ordered Hf₀.₅Zr₀.₂₅Ti₀.₂₅Se₂ (C2/m), sheet, 2 layers; HLE17; electron affinity (EA): 6.6 eV
PtSn₂S₅Se (Cm), sheet, 1 layer; revTPSS (remark: doubtful); electron affinity (EA): 4.7 eV
Al₂InN₃ (Cc), (010)-oriented surface, 14.6 Å film; DFT-PBEsol; electron affinity (EA): 3.9 eV
PtZrHfSe₆ (Cm), sheet, 2 layers; r2SCAN+rVV10; electron affinity (EA): 4.8 eV
Pb3Sn2Se5, (010) film, about 9 Å thick ({100} on the underlying cubic axes), with Zn for the outermost Sn; DFT-PBEsol; electron affinity (EA): 4.3 eV
SrBa₂S₃ (Immm), (100)-oriented surface, 11.0 Å film; DFT (r2SCAN); electron affinity (EA): 1.8 eV
AuLiC₂ (P-6m2), (11-20)-oriented surface, 5.6 Å film; HISS+SOC; electron affinity (EA): 4.1 eV
MgH₂OCl₂ (Pnma), (001)-oriented surface, 16.9 Å film; DFT (r2SCAN); electron affinity (EA): 3.2 eV
SrAgBiSe3 (P21/m), (010) surface, 8.4 Å film; r2SCAN+D3(BJ); electron affinity (EA): 3.8 eV
In3P2As (Pmn21), (100) surface, 6.3 Å film; DFT (r2SCAN); electron affinity (EA): 4.5 eV
Pt₃Ti₂Se₁₀ (C2/m), sheet, 2 layers; DFT (LDA); electron affinity (EA): 5.3 eV
La₂NBi (P4/nmm), (100)-oriented surface, 11.9 Å film; hybrid DFT (HSE06); electron affinity (EA): 2.8 eV
CdPb₂SeTe₂ (C2/m), (110)-oriented surface, 8.3 Å film; HISS; electron affinity (EA): 3.4 eV
boron monoselenide (Fmm2), sheet, 3 layers; DFT (LDA); electron affinity (EA): 3.4 eV
CoCuK₂H₆, (11-20) film, about 11 Å thick (on the ordered crystal's own axes), with F for the outermost H; DFT (r2SCAN); electron affinity (EA): 3.3 eV
GdScO3 (P21/m), (001) surface, 12.0 Å film; hybrid DFT (HSE06); electron affinity (EA): 1.6 eV